DFT results

r²SCAN+U predicts that cobalt trifluoride in #20 has a magnetic moment of 0.0 μB/atom.
DFT (r2SCAN) predicts that Lu2Ti2O5Se2 in I4/mmm has an electronic permittivity of 6.99, a lowest optical vibration at Γ of 49 cm⁻¹ and a highest vibration at Γ, with the longitudinal shift of 1017 cm⁻¹.
DFT (r2SCAN) gives Fe3Al3O6(BO3)2 in P21/m a volume of 10 Å³/atom.
DFT (r2SCAN) gives CaLa₂TiO₆ in #14 a formation energy of -3.6 eV/atom.